A silicon-for-aluminum substitution neighboring a nitrogen vacancy in w-AlN (charge +1, spin 1/2, about Cs symmetry, nucleus: N with 4 Al at 1.88 to 1.90 Å, 4.88 Å from the atom with the most spin, mean of 2 alike) was studied in HSE, where its ¹⁴N principal hyperfine coupling constant (smallest in magnitude) equals 11.7 MHz, its nitrogen-14 hyperfine interaction tensor eigenvalue with the middle absolute value equals 11.8 MHz, its A(¹⁴N) principal value (largest in magnitude) equals 17.5 MHz and its core-polarization contribution to the ¹⁴N isotropic hyperfine coupling constant equals -1.63 MHz.